Calculated properties

## K2NiF4-type Ca₂GeO₄, V_{Ge} center
r2SCAN with HSE06 band edges results
N_unpaired (q = +2): 0.00
N_unpaired (q = +1): 1
N_unpaired (q = 0): 0.00
N_unpaired (q = -1): 1
N_unpaired (q = -2): 0.00
N_unpaired (q = -3): 1

## Ba2YTaO6 [I4/m], Ba on Y's site
r2SCAN with HSE06 band edges results
remark: further charges may be stable
N_unpaired (q = +1): 0.00
N_unpaired (q = 0): 1
N_unpaired (q = -1): 0.00

## Mg2Si2As3P [C2], Eu on Mg's site
r2SCAN with HSE06 band edges results
remark: further charges may be stable
N_unpaired (q = +1): 6
N_unpaired (q = 0): 7

## clinoenstatite-type MgGeO₃, Al_{Ge} center
r2SCAN with HSE06 band edges results
N_unpaired (q = 0): 1
N_unpaired (q = -1): 0.00

## GaAlTe3 [Cc], Al vacancy
r2SCAN+rVV10 with HSE06 band edges results
remark: further charges may be stable
N_unpaired (q = -1): 0.00
N_unpaired (q = -2): 1
N_unpaired (q = -3): 0.00

## emplectite CuBiS₂, Ni_{Cu} center
r2SCAN+rVV10 with HSE06 band edges results
N_unpaired (q = +1): 2
N_unpaired (q = 0): 1
N_unpaired (q = -1): 0.00

## MgBaO₂ [Cmcm], Mgᵢ center
r2SCAN with HSE06 band edges results
remark: further charges may be stable
N_unpaired (q = +2): 0.00
N_unpaired (q = +1): 1
N_unpaired (q = 0): 0.00

## CdMgGe₂As₄ [I-4], Ge_{Mg} center
r2SCAN+rVV10 with HSE06 band edges results
N_unpaired (q = +2): 0.00
N_unpaired (q = +1): 1
N_unpaired (q = 0): 0.00

## Ag2ScInO4 [P-3m1], Sc vacancy
r2SCAN with HSE06 band edges results
remark: further charges may be stable
N_unpaired (q = +1): 0.00
N_unpaired (q = -1): 0.00
N_unpaired (q = -2): 1
N_unpaired (q = -3): 0.00

## PdP₂O₆ [C2/c], V_{Pd} center
r2SCAN with HSE06 band edges results
remark: The perfect crystal gains by a distortion that a defect or a carrier set off in another calculation, so it is probably unstable at 0 K, and these numbers are for the undistorted form
N_unpaired (q = 0): 0.00
N_unpaired (q = -1): 1
N_unpaired (q = -2): 0.00

## SrSiN₂ [P2₁/c], Al_{Si} center
r2SCAN with HSE06 band edges results
remark: further charges may be stable
N_unpaired (q = 0): 1
N_unpaired (q = -1): 0.00

## HfSiO₄ [I4₁/amd], V_{O} center
r2SCAN with HSE06 band edges results
remark: further charges may be stable
N_unpaired (q = +2): 0.00
N_unpaired (q = +1): 1
N_unpaired (q = 0): 0.00

## VLaO₄ [P2₁/c], Laᵢ center
r2SCAN with HSE06 band edges results
N_unpaired (q = +3): 0.00
N_unpaired (q = +2): 1
N_unpaired (q = +1): 2
N_unpaired (q = 0): 3

## orthorhombic Ta₂Bi₂CaO₉, V_{Ca} center
r2SCAN with HSE06 band edges results
N_unpaired (q = -1): 1
N_unpaired (q = -2): 0.00

## Bi2Se2S [Pnma], Ni on Bi's site, site 4c at 0.01 0.25 0.17
r2SCAN+rVV10 with HSE06 band edges results
remark: further charges may be stable
N_unpaired (q = +3): 2
N_unpaired (q = -1): 0.00
N_unpaired (q = -2): 1

## GaSb, Feᵢ center
r2SCAN+rVV10 with HSE06 band edges results
remark: further charges may be stable
N_unpaired (q = +1): 3
N_unpaired (q = 0): 2